DFT results

a-Al<sub>2</sub>O<sub>3</sub> with a surface OH coverage of 7.2 per nm², reaction O-H* + MoO2Cl2 → O-MoO2Cl* + HCl at a full inhibitor layer of pivalic acid (bound by tBuCOOH + OH* → C5H9O2* + H2O; 3.6 per nm²), 1.11 nm² cell
functional: r2SCAN+rVV10
remark: not checked against measurements; one patch of a glass that a learned potential made; other bonds change too; the slab has a lower form
net reaction energy with reactants and products at infinite separation: 2.16 eV

cyclo[CCCH<sub>2</sub>CH<sub>2</sub>CH(O)CH](ads) → CCH<sub>2</sub>CH<sub>2</sub>CH(O)CHC(ads) on Ru(0001)
functional: optB88-vdW//rev-vdW-DF2
remark: the same calculation in rev-vdW-DF2 missed its lab check
forward activation barrier from the adsorbed reactant: 0.36 eV

amorphous InGaZnO<sub>4</sub> surface at a coverage of 6.9 OH per nm², surface O atom (bonded to H and Ga, and to Ga of the adsorbate; donating an H bond to O; 0.2 Å below the adsorbate-free surface's top heavy atom) beside intact adsorbed GaEt3, coverage 0.86 per nm²
functional: HSE06 ΔSCF on r2SCAN+rVV10 geometries
remark: its lab check passed, but had no case like this; one small patch, and a learned potential made the glass; the surface is metastable, as it has a lower form
O 1s binding energy (referenced to the vacuum level of the adsorbate-free surface, calibrated to one measured line): 536.70 eV
O 1s chemical shift referenced to the substrate's own O 1s line: 2.16 eV

initially clean Cu(111) after adsorption of 6.1 F atoms per nm², reaction HF(g) → F(surface) + 1/2 H2(g), 0.66 nm² cell
functional: RPBE//r2SCAN+rVV10
remark: r2SCAN+rVV10 missed its lab check
mean ΔE<sub>rxn</sub> from zero up to this coverage: 0.26 eV

(Zn, Ti)-codoped w-AlN with Zn on 16.7% and Ti on 16.7% of cation sites, (0001) film at -3% biaxial strain, one quasi-random Al32Zn8Ti8N48 cell, single domain
functional: r2SCAN
remark: not checked against measurements
stiffness matrix element C11: 379 GPa
stiffness matrix element C12: 174 GPa
stiffness matrix element C13: 128 GPa
stiffness matrix element C33: 381 GPa
stiffness matrix element C44: 83 GPa

solid Ir(C6H8)(C5H4Me) (C6H8 has SMILES C1=CCCC=C1), molecular crystal, space group P21/c, 4 formula units per primitive cell
functional: r2SCAN-D4//rev-vdW-DF2
remark: the same calculation in rev-vdW-DF2 missed its lab check on differences between like compounds
magnitude of the static lattice energy (vibrations neglected): 95.9 kJ/mol
sublimation enthalpy ΔH<sub>sub</sub> at 298 K: 90.2 kJ/mol
ΔE<sub>disp</sub> (D4 part of the static sublimation energy): 62.0 kJ/mol

La<sub>7</sub>Pt<sub>3</sub> in P6<sub>3</sub>mc, no. 186
functional: r2SCAN
a: 10.349 Å
c: 6.620 Å

tetragonal ZrO<sub>2</sub> in P42/nmc with La at 3.12% and Gd at 3.12% of the cation sites and O vacancies at 1.56% of the O sites for charge neutrality, stress-free, one quasi-random Zr30LaGdO63 cell
functional: r2SCAN+rVV10
remark: this method missed its lab check
total energy difference with respect to the polar Pca2_1 polymorph: 0.7 meV per formula unit

reactant complex of the gas-phase abstraction Ru(acac)2(CO)2 + H → Ru(CH3C(O)CHC(CH2)O)(acac)(CO)2 + H2, doublet; acac: acetylacetonate
functional: ωB97X-D3(BJ)
ΔS with respect to the free reactants at 298 K and 1 bar: -59.7 J/(mol K)
Hirshfeld charge of the first reactant fragment: -0.02 e
total spin population on the atoms of the first reactant: 0.03

YNi<sub>2</sub> in Fd-3m, no. 227, r2SCAN structure
functional: HSE06
average carrier speed at the Fermi level: 5.21 ×10⁵ m/s

gaseous PFCl2
functional: PBE0-D3(BJ)
P-F bond length (central atom to ligand): 1.582 Å
P-Cl bond length (central atom to ligand): 2.045 Å
intrinsic atomic orbital charge on the central P: 0.99 e
QTAIM charge on the central P: 1.94 e

CCO/Mo(321)
functional: rev-vdW-DF2
Bader net charge Q<sub>ads</sub>: -1.71 e
ΔΦ upon adsorption (1 adsorbate per 1.11 nm²): 0.21 eV
maximum harmonic vibrational wavenumber of the adsorbate: 1279 1/cm